Computed values

We ran r²SCAN+D3(BJ) on the neutral Na vacancy in disodium peroxide (Cmce) (32-atom cell) and found that its net spin magnetisation per cell is 1 Bohr magnetons and its maximum atom-resolved spin moment is 0.140 Bohr magnetons.
When Co at the Ni position (8-fold site) in CaCu5-type YbNi₅ (1 in 30) is calculated with r2SCAN (remark: doubtful: it includes the strain energy of another functional's geometry), the substitution energy E_sub is 0.3 eV.
When Ta substituting for Nb (site 2 of 2) in Nb2MoSe4Te2 (P3m1) (12.5% Ta) is calculated with rVV10, the lattice parameter a is 3.534 Å, the lattice parameter c is 20.60 Å and the lattice volume change on a per-atom basis is -0.062 %.
When a free-standing 2D crystal of Hf₂S₃Te (Pm) (2 layers) is calculated with r²SCAN+rVV10 (remark: doubtful: the gap is so narrow that the bands may be crossed or inverted), the calculated energy band gap is 0.1 eV.